DFT results

When a-SnAsSe (atomic ratio Sn:As:Se = 7:7:86) is calculated with r2SCAN+rVV10 (remark: a learned potential made the glass), the mass density is 4.402 g cm⁻³, the modulus of elasticity is 13.3 GPa, the average coordination number Z is 2.23, the bond length averaged over all bonds is 2.431 Å and the formation energy per atom is -0.00553 eV/atom.
We ran r2SCAN+rVV10 on a-GeSbTe (atomic ratio Ge:Sb:Te = 7:40:53) (remark: a learned potential made the glass) and found that its mass density is 5.814 g cm⁻³, its modulus of elasticity is 21.0 GPa, its average coordination number Z is 2.76, its bond length averaged over all bonds is 2.870 Å and its formation energy per atom is 0.0193 eV/atom.